When CdHgZn<sub>2</sub>S<sub>4</sub> in I-4 is calculated with r²SCAN (remark: without LO-TO splitting), the ω<sub>max</sub>(Γ) is 316 cm^-1. We ran r²SCAN on ordered Hf<sub>0.5</sub>Ti<sub>0.5</sub>O<sub>2</sub> in I4<sub>1</sub>md (remark: doubtful: two programs disagree under PBEsol; without LO-TO splitting) and found that its ω<sub>max</sub>(Γ) is 813 cm^-1. When Li<sub>3</sub>Ga in Fm-3m (at 3 GPa) is calculated with HSEsol (remark: without LO-TO splitting), the ω<sub>max</sub>(Γ) is 429 cm^-1. We ran PBEsol on CaZn2PBr3 in Pm (remark: without LO-TO splitting) and found that its ω<sub>max</sub>(Γ) is 367 cm^-1. We ran PBEsol on GeSi2C2Sn in P3m1 (remark: without LO-TO splitting) and found that its ω<sub>max</sub>(Γ) is 754 cm^-1. When GeS in Pmn2<sub>1</sub> is calculated with optB88-vdW (remark: without LO-TO splitting), the ω<sub>max</sub>(Γ) is 215 cm^-1. When AuMnO<sub>2</sub> in C2/m is calculated with MACE-MPA-0 (machine-learned potential) (remark: not the ground state; without LO-TO splitting), the ω<sub>max</sub>(Γ) is 571 cm^-1. We ran HSE06 on VRuIrGa in F-43m (at 3 GPa) (remark: without LO-TO splitting) and found that its ω<sub>max</sub>(Γ) is 242 cm^-1.